Calculated properties

PBE0-D3(BJ)//ωB97X-D3(BJ) predicts that gaseous WOS (name: oxosulfidotungsten) (remark: not checked against measurements; a ground state's spin is unsure) has a vertical ionization potential of 8.36 eV, an adiabatic ionisation potential (AIP) of 8.29 eV, an EA (vertical) of 2.17 eV and an EA_adiab of 2.33 eV.

PBE0-D3(BJ)//ωB97X-D3(BJ) predicts that gaseous AlMe(NMe2) (name: (dimethylamido)(methyl)aluminium) (remark: not checked against measurements) has a vertical ionization potential of 7.20 eV, an adiabatic ionisation potential (AIP) of 6.32 eV, an EA (vertical) of 0.57 eV, an EA_adiab of 0.90 eV and a vertical detachment energy of the anion of 1.14 eV.

CCSD(T)//ωB97X-D3(BJ) gives gaseous GaH2(OH2) (name: aquadihydridogallium) (remark: not checked against measurements) a vertical ionization potential of 7.05 eV, an adiabatic ionisation potential (AIP) of 5.77 eV, an EA (vertical) of 0.20 eV, an adiabatic electron affinity (optimised anion fragmented but still loosely held together) of 1.32 eV and a vertical photodetachment energy of the anion (loosely associated fragments) of 2.14 eV.

PBE0-D3(BJ)//ωB97X-D3(BJ) predicts that gaseous PF3 (name: phosphorus trifluoride) has a vertical ionization potential of 12.03 eV.

ωB97M-V//ωB97X-D3(BJ) gives gaseous Se(OH)2 (name: dihydroxoselenium) (remark: not checked against measurements) a vertical ionization potential of 9.18 eV, an adiabatic ionisation potential (AIP) of 8.75 eV and an EA_adiab of 0.64 eV.

B2GP-PLYP-D3(BJ)//ωB97X-D3(BJ) predicts that gaseous NbO(NH2)3 (name: triamidooxoniobium) (remark: not checked against measurements; a structure keeps a stray imaginary mode; spin-contaminated) has a vertical ionization potential of 8.82 eV.

r2SCAN-D4//ωB97X-D3(BJ) predicts that gaseous Ta(NtBu)(NEt2)2 (name: (tert-butylimido)bis(diethylamido)tantalum) (remark: not checked against measurements) has a vertical ionization potential of 6.16 eV, an adiabatic IE with rearrangement upon ionization of 5.52 eV, an EA (vertical) of 0.26 eV, an EA_adiab of 0.40 eV and a vertical detachment energy of the anion of 0.42 eV.

PBE0-D3(BJ)//ωB97X-D3(BJ) gives gaseous RuO3 (name: ruthenium trioxide) a vertical ionization potential of 11.04 eV.

r2SCAN-D4//ωB97X-D3(BJ) predicts that gaseous Si(allyl)Cl3 (name: (allyl)trichlorosilane) (remark: not checked against measurements) has a vertical ionization potential of 9.44 eV, an adiabatic ionisation potential (AIP) of 8.93 eV, an EA_adiab of 0.56 eV and a vertical detachment energy of the anion of 2.65 eV.

r2SCAN-D4//ωB97X-D3(BJ) gives gaseous Co(allyl)(CO)2 (name: (allyl)dicarbonylcobalt) (remark: not checked against measurements; the double hybrid and the other functionals disagree) a vertical ionization potential of 7.27 eV, an adiabatic ionisation potential (AIP) of 7.21 eV and an EA_adiab of 1.06 eV.

B2GP-PLYP-D3(BJ)//ωB97X-D3(BJ) predicts that gaseous HfCpH (name: (cyclopentadienyl)hydridohafnium) (remark: not checked against measurements; a ground state's spin is unsure; a structure keeps a stray imaginary mode) has a vertical ionization potential of 6.48 eV and an adiabatic ionisation potential (AIP) of 6.14 eV.

B2GP-PLYP-D3(BJ)//ωB97X-D3(BJ) predicts that gaseous SnF4(AsH3) (name: (arsine)tetrafluorotin) (remark: not checked against measurements) has a vertical ionization potential of 11.74 eV, an IP_ad (cation is a complex of weakly interacting fragments) of 9.76 eV, an EA (vertical) of 0.86 eV, an adiabatic electron affinity (optimised anion fragmented but still loosely held together) of 2.13 eV and a vertical photodetachment energy of the anion (loosely associated fragments) of 4.13 eV.